First-principles data

a-InGaZnO4 obtained at a quenching rate of 270 K ps⁻¹, H atom (neighbours Zn at 1.69 Å (which has 3 O), Zn at 1.72 Å (3 O), In at 2.34 Å (2 O); nearest O at 2.57 and 2.81 Å) at an O vacancy holding one H (charge -1; as H on metal; the missing O was bonded to 2 In and 2 Zn; nearest metals Zn at 1.7 Å, Zn at 1.9 Å, In at 2.7 Å, In at 2.7 Å and Ga at 3.2 Å) | HSE06 on r2SCAN geometries (remark: such values missed their lab check, which had only other elements; a learned potential made the glass; metals trap two of the electrons, and in HSE06 such forms are almost never as stable as charge +1; includes a lasting rearrangement of the glass) | quadrupolar coupling C_Q(²H) 0.053 MHz | asymmetry parameter of the nuclear quadrupole interaction 0.61